Simulation summary

We ran r²SCAN+rVV10 on AgInP2Se6 (P-31c) (remark: doubtful: it includes the strain energy of another functional's geometry) and found that its ΔE_f is -0.31 eV per atom.

When the Fe2Co3Pt4(0 0 1) surface (No. 12) (7.5 Å thick film) is calculated with GGA-PBEsol, the workfunction is 4.62 eV.

We ran HSE on the (101) surface of Rh2PdZn3 (P4/mmm) (11.3 Å film) and found that its computed band gap is 0.00 eV.

We ran HSE on the (100) surface of Mg2V3O8 (C2/m) (4.9 Å film) and found that its E_vac − E_VBM is 4.30 eV.

When the (110) surface of pyrite-type PbO2 (Pa-3) (3.8 Å film) is calculated with HSE (remark: doubtful: it includes the strain energy of another functional's geometry), the surface formation energy is 0.68 J/m^2.

We ran r²SCAN+D3(BJ) on a 2D slab of LiCN4H2O (No. 2) (2-layer-thick film) and found that its electron affinity is 1.40 eV.

We ran r²SCAN+D3(BJ) on ZrTaSeTe3 (No. 156) and found that its cell parameter a is 3.786 Å and its unit cell dimension c is 13.31 Å.

We ran r²SCAN on a neutral Ru vacancy defect in RuRh2Ga3 (No. 164) (supercell size: 36 atoms, reference: pure elements) and found that its formation energy is 0.72 eV.

When the (101) surface of Mg5Cu4Zn (P4/mmm) (9.2 Å film) is calculated with HSE, the DOS near E_F (about ±0.2 eV) is 0.290 states/eV per atom.

We ran BEEF-vdW on the LuAu3(1 0 0) surface (No. 59) (4.9 Å thick film) and found that its workfunction is 4.54 eV.

When the L21 ScCu2Ga(1 1 0) surface (4.3 Å thick film) is calculated with HISS, the computed band gap is 0.00 eV.

We ran r²SCAN on S on the Te site (next to 1 Hg and 3 Mg) in MgHg3SeTe3 (No. 160) (substituted fraction x = 1/12) and found that its energy of substitution is -0.68 eV.

We ran PET-OMat-S (machine-learned potential) on the MoNiAu2(1 1 0) surface (No. 99) (5.8 Å thick film) and found that its surface formation energy is 1.58 J/m^2.

When RbNaTlBi (No. 160) is calculated with MACE-MPA-0 (machine-learned potential), the arithmetic mean of the Voigt and Reuss shear moduli is 6.06 GPa, the VRH-averaged elastic modulus E is 15.13 GPa, the elastic stiffness c11 is 24.53 GPa, the elastic stiffness c12 is 9.32 GPa, the elastic stiffness c13 is 3.47 GPa and the elastic stiffness c33 is 14.10 GPa.

When DyNi2P2 (No. 139) is calculated with MS0, the ΔE_f is -0.96 eV per atom.

We ran r²SCAN on In substituting for Al in Rh5Al (Cmmm) (1 in 6) and found that its DOS near E_F (about ±0.4 eV) is 1.094 states/eV per atom.

When the (010) surface of Au5Ag4In2 (Pbam) (9.3 Å film) is calculated with r²SCAN, the computed band gap is 0.00 eV.

When Sb on the Si site in TaIrSi (No. 62) (substituted fraction x = 1/8) is calculated with r²SCAN, the cell parameter a is 6.446 Å, the b lattice parameter is 3.820 Å, the unit cell dimension c is 7.350 Å, the average distance from the dopant site to its 9 nearest neighbors is 2.712 Å and the ΔV/V (per-atom volumes) is 2.799 %.

We ran GGA-PBEsol on a neutral H vacancy defect in TbC3O6H3 (No. 160) (calculated in a cell of 26 atoms) and found that its average outward displacement of the defect's nearest neighbors is 0.055 Å and its maximum host-atom displacement Δr_max is 0.100 Å.

When a neutral C interstitial defect in YPd3Al2 (No. 194) (supercell size: 36 atoms, reference: pure elements) is calculated with r²SCAN+SOC (remark: doubtful: it includes the strain energy of another functional's geometry), the formation energy is 1.74 eV.

We ran BLYP on the TaTi2O6(0 0 1) surface (No. 136) (13.4 Å thick film) (remark: doubtful: it includes the strain energy of another functional's geometry) and found that its surface formation energy is 0.96 J/m^2.

When a thin (001)-oriented layer of Ti4CSb2 (ca. 14 Å thick, in the ordered crystal's own setting) is calculated with GGA-PBEsol, the computed band gap is 0.00 eV.

When the (010) surface of CsMgInAs2 (C2/m) (4.4 Å film) is calculated with N12-SX, the computed band gap is 1.93 eV.

When RbBaRhF6 (F-43m) is calculated with SOGGA11, the ΔE_f is -2.46 eV per atom.